DFT results

interface of In₀.₃₇₅Ga₀.₆₂₅As₀.₃₇₅Sb₀.₆₂₅ with GaAsSb (Sb content 87.5%), strained to GaSb (001)
functional: HSE06 + SOC
electron barrier from the first layer into the second: 0.282 eV
hole barrier from the first layer into the second: -0.129 eV
computed first layer's gap: 0.284 eV
computed second layer's gap: 0.438 eV

ScAlN₂(010) [wurtzite (10-10)] grown on MnS(100)
functional: r2SCAN+rVV10
work of separation: 1.58 J/m²
shortest distance across: 2.00 Å
interface dipole: -1.34 eV

ScAlN₂(010) [wurtzite (10-10)] on a cubic GeTe(110) substrate
functional: r2SCAN+rVV10 with HSE06 band edges
valence offset (film less substrate): -2.26 eV
conduction offset (film less substrate): 1.67 eV

interface of Al₀.₇₅Ga₀.₂₅As₀.₁₈₇₅Sb₀.₈₁₂₅ with GaSb, strained to GaSb (110)
functional: HSE06 + SOC
electron barrier from the first layer into the second: -0.399 eV
hole barrier from the first layer into the second: -0.419 eV
computed first layer's gap: 1.411 eV
computed second layer's gap: 0.593 eV

HfO₂(010) [Pbca] grown on TaC(100)
functional: r2SCAN+rVV10
remark: an idealized interface; this method failed its lab check
inverse interface capacitance with relaxed ions: -0.3 m²/F
added equivalent oxide thickness with relaxed ions: -0.1 Å

Co₂Al₉(101) grown on LiO(0001)
functional: r2SCAN+rVV10
remark: this method failed a lab check: work of separation
work of separation: 6.88 J/m²

CuInSe₂(101) on an InTaO₄(010) substrate
functional: r2SCAN+rVV10 with HSE06 band edges
valence offset (film less substrate): 3.25 eV
conduction offset (film less substrate): -1.36 eV

Al0.4375Ga0.5625As0.375P0.625/Zn0.9375Mg0.0625S0.125Se0.875 on Al0.75Ga0.25As(110)
functional: HSE06 + SOC
remark: this method failed a lab check: barrier for electrons
electron barrier from the first layer into the second: -0.229 eV

Si(111) covered by C₄₉-TiSi₂, with interfacial P
functional: DFT (r2SCAN)
interface energy: 1.12 J/m²

Sn(100)/NiSi(011) interface
functional: r2SCAN+rVV10
work of separation: 1.76 J/m²
spacing: 2.04 Å

FeP₂(101) on a CoAsS(010) substrate
functional: r2SCAN+rVV10 with HSE06 band edges
valence offset (film less substrate): 0.23 eV
conduction offset (film less substrate): 0.06 eV

AlGaN₂(100) grown on tetragonal MoO₂(101)
functional: r2SCAN+rVV10
remark: an idealized interface; this method failed its lab check
inverse interface capacitance with relaxed ions: -0.6 m²/F
added equivalent oxide thickness with relaxed ions: -0.2 Å

interface of ZnTe with CdSSe (Se content 75%), strained to ZnTe (001)
functional: HSE06 + SOC
electron barrier from the first layer into the second: -1.364 eV
hole barrier from the first layer into the second: 0.872 eV
computed first layer's gap: 1.989 eV
computed second layer's gap: 1.497 eV

TiB₂(10-11)/CdSnP₂(110) interface
functional: r2SCAN+rVV10 with HSE06 band edges
remark: this method failed a lab check: a barrier's change between two metals on one substrate
electron barrier: 0.16 eV
hole barrier: 1.04 eV

CuPd(110)/LaOBr(001) interface
functional: r2SCAN+rVV10
spacing: 2.51 Å

TaRu(111) grown on Rb₂PtC₂(10-10)
functional: r2SCAN+rVV10
shortest distance across: 1.99 Å
interface dipole: 2.86 eV

crystalline Ni₃Tc–a-HfO₂ interface, with 4.5 O/nm² at the interface
functional: DFT (r2SCAN)
remark: a learned potential made the glass; this method failed its lab check
effective work function: 5.141 eV

crystalline IrNb–a-HfO₂ interface, with 7 O/nm² at the interface
functional: DFT (r2SCAN)
remark: a learned potential made the glass; this method failed its lab check
effective work function: 4.627 eV

MgGeN₂(100) on a CuAlS₂(103) substrate
functional: r2SCAN+rVV10 with HSE06 band edges
valence offset (film less substrate): -1.25 eV
conduction offset (film less substrate): -0.22 eV

MoP(0001) grown on rhombohedral MoS₂(0001)
functional: r2SCAN+rVV10
shortest distance across: 2.43 Å
interface dipole: -0.59 eV

GaP(110) on a MnF₂(100) substrate
functional: r2SCAN+rVV10 with HSE06 band edges
valence offset (film less substrate): 1.29 eV
conduction offset (film less substrate): -1.31 eV

YPd₃(110) grown on AlInAs₂(100) [zincblende (110)]
functional: r2SCAN+rVV10
shortest distance across: 2.44 Å
interface dipole: -0.36 eV

NiSi(101)/Si(111) interface with interstitial H, at a coverage of 1.95 × 10¹⁴ atoms cm⁻²
functional: DFT (r2SCAN)
remark: an idealized interface; this method failed its lab check
energy relative to the main interface site (as an interstitial, in the interior of Si): 1.69 eV
energy relative to the main interface site (as an interstitial, in the interface): 0.00 eV
energy relative to the main interface site (as an interstitial, in the interior of NiSi): 1.02 eV

TaN(10-11) [P-6m2] grown on CrB₄(100)
functional: r2SCAN+rVV10
work of separation: 4.96 J/m²
shortest distance across: 1.68 Å
contact potential: -0.20 eV

InSe(0001) [P6₃/mmc] on a SrZn₂P₂(0001) substrate
functional: r2SCAN+rVV10 with HSE06 band edges
valence offset (film less substrate): -1.26 eV
conduction offset (film less substrate): -1.58 eV

Ti₃Tl–a-ZrO₂ interface
functional: r2SCAN with HSE06 band edges
remark: a learned potential made the glass; doubtful
hole barrier: 4.134 eV

Ag(100) grown on IrAs₃(100)
functional: r2SCAN+rVV10
remark: this method failed a lab check: work of separation
work of separation: 1.42 J/m²

P-4m2 InGaP2(100) [zincblende (110)] on I-42d ZnGeAs2(110)
functional: hybrid DFT (HSE06)
remark: not checked against measurements
valence offset (film less substrate): -0.45 eV
conduction offset (film less substrate): 0.30 eV

cubic ZrO₂(111) (distorted by relaxation) grown on TaC(100)
functional: r2SCAN+rVV10
remark: this method missed its lab check
static permittivity of the film's bulk crystal along the normal: 37.8
electronic permittivity of the film's bulk crystal along the normal: 5.33

ZrGe on 4H-SiC(000-1)
functional: r2SCAN with HSE06 band edges
remark: this method failed its lab check
electron barrier: 1.23 eV
hole barrier: 1.91 eV

P-3m1 Pr2O2Se(01-11) on P4/nmm AgLaOS(103)
functional: r2SCAN+rVV10 with HSE06 band edges
remark: 4f levels left out
valence offset (film less substrate): 0.23 eV
conduction offset (film less substrate): 0.84 eV

Sn(110) grown on BaBr₂(001)
functional: r2SCAN+rVV10
shortest distance across: 3.22 Å
interface dipole: 0.33 eV